DFT results

* Hf1 N4 Ti7 Zn4 in Aem2, dopants on mutually distant sites: optB86b-vdW density of states within about 0.4 eV of the Fermi energy 0.543 states/eV per atom
* Au3 In4 Sn2 in I-4m2, neutral C at an interstitial site, cell size N_atoms = 45: r2SCAN meta-GGA density of states within about 0.4 eV of the Fermi energy 0.335 states/eV per atom
* La3Ir2PtSn3 in P31m: HSE06 hybrid DFT density of states within about 0.4 eV of the Fermi energy 0.378 states/eV per atom
* Mo1 Nb1 S8 W2 in Pmm2, neutral vacancy on the W sublattice (site 1 of 2), cell size N_atoms = 24: GFN1-xTB (tight binding) density of states within about 0.4 eV of the Fermi energy 0.542 states/eV per atom
* TaV2Mn3 in P4/mmm, neutral Ta-on-V antisite, 24-atom cell: r²SCAN+rVV10 density of states within about 0.4 eV of the Fermi energy 0.359 states/eV per atom
* ZrV6Sn4 in C2/m: HSE06 hybrid DFT density of states within about 0.4 eV of the Fermi energy 0.349 states/eV per atom
* Cu5 Sc6 Zn1 in Cmmm, Hf on the Sc site (next to 7 Cu, 6 Sc and 1 Zn), 1 out of 18: r2SCAN meta-GGA density of states within about 0.4 eV of the Fermi energy 0.724 states/eV per atom
* Hf8B5C3 in I4/mmm: MS2 density of states within about 0.4 eV of the Fermi energy 0.395 states/eV per atom
* Y3Rh2AgIn3 in P-62m: HSEsol density of states within about 0.4 eV of the Fermi energy 0.467 states/eV per atom
* Sb5 Ti10 V1 in C2, neutral antisite vanadium on the Sb sublattice (next to 10 Ti), cell size N_atoms = 32: optB88-vdW density of states within about 0.4 eV of the Fermi energy 1.087 states/eV per atom
* Al3 Co3 Ga1 in R-3m, In on the Ga site, 1 out of 4: HISS density of states within about 0.4 eV of the Fermi energy 0.275 states/eV per atom, degree of spin polarisation around EF 1.11 %, cell spin magnetic moment 10.52 μB, maximum spin magnetic moment on a single atom 1.032 μB
* Au1 Cu1 Sn2 Sr1 in P1: r2SCAN meta-GGA density of states within about 0.4 eV of the Fermi energy 0.368 states/eV per atom, ΔE_mix vs. C2/m SrCu2Sn2 and C2/m SrAu2Sn2 1.125 meV per atom
* Mo2 N4 Ta1 W1 in C2, neutral antisite Ta on the Mo sublattice (site 2 of 2), cell size N_atoms = 24: r²SCAN+SOC density of states within about 0.4 eV of the Fermi energy 0.465 states/eV per atom
* Sc2VRh5B2 in P4/mbm, neutral Rh vacancy (4-fold site), 40-atom cell: r2SCAN meta-GGA density of states within about 0.4 eV of the Fermi energy 0.433 states/eV per atom, degree of spin polarisation around EF 33.82 %, cell spin magnetic moment 5.77 μB, maximum spin magnetic moment on a single atom 1.241 μB
* AlB2-type hafnium diboride, F on the B site, 1 out of 16: DFT (PBEsol) density of states within about 0.4 eV of the Fermi energy 0.186 states/eV per atom
* TiAg2Cu3Al4 in Cm: r2SCAN meta-GGA density of states within about 0.4 eV of the Fermi energy 0.476 states/eV per atom